1. Cu (Fm-3m), (111) cleavage through a layer of substitutional Sn on Cu sites, 2.01 Sn per nm² or 1 per 9 primitive cells of the plane, neutral cell, cut between atomic planes 2.06 Å apart: PBEsol on rescaled r2SCAN geometries (remark: not checked against measurements) relaxed W_sep (total for the two surfaces) 2.82 J/m²
2. Ni3Si (Pm-3m), cleavage along the (111) plane, L12 structure, cut between atomic planes 2.00 Å apart, with Ni and Si outermost on both sides: r2SCAN+rVV10 on r2SCAN geometries (remark: not checked against measurements; r2SCAN probably overstates the clean faces' magnetism) relaxed cleavage energy (sum over both faces, 1×1 cell) 4.95 J/m², rigid decohesion energy (sum over both surfaces, no relaxation) 4.98 J/m², rigid-block cohesive strength estimated at the separation of maximum traction in r2SCAN 35.2 GPa
3. BaSnO3 (Pm-3m), cleavage along the (100) plane, cubic perovskite structure, cut between atomic planes 2.07 Å apart, with Ba and O outermost on one side and Sn and O on the other: HSE06 on r2SCAN geometries (remark: not checked against measurements; may depend on the slab's thickness) relaxed cleavage energy (sum over both faces, 1×1 cell) 2.24 J/m²
4. CaO (Fm-3m), cleavage on the (211) plane, with a stepped cut in a cell of 6.78 × 8.30 Å: r2SCAN meta-GGA (remark: not checked against measurements) relaxed W_sep (two-surface total, lowest-energy r2SCAN geometry found) 3.47 J/m²
5. CuPd (Pm-3m), cleavage along the (110) plane, cut between atomic planes 2.11 Å apart, with Cu and Pd outermost on both sides: r2SCAN+rVV10 on r2SCAN geometries (remark: not checked against measurements) relaxed cleavage energy (sum over both faces, 1×1 cell) 3.89 J/m², rigid decohesion energy (sum over both surfaces, no relaxation) 3.91 J/m², rigid-block cohesive strength estimated at the separation of maximum traction in r2SCAN 25.3 GPa
6. Pb (Fm-3m), cleavage along the (100) plane, cut between atomic planes 2.50 Å apart: RPBE on rescaled r2SCAN geometries (remark: not checked against measurements) relaxed cleavage energy (sum over both faces, 1×1 cell) 0.486 J/m², rigid decohesion energy (sum over both surfaces, no relaxation) 0.560 J/m², rigid-block cohesive strength estimated at the separation of maximum traction in r2SCAN 3.68 GPa